Simulation summary

Measurements on unstrained CaO (NaCl type, Fm-3m) find a static permittivity of 11.8. At the DFT (PBEsol) level, CaO ((111) plane strained biaxially by +1.6%, remaining dimensions unchanged) shows an ε_s of 17.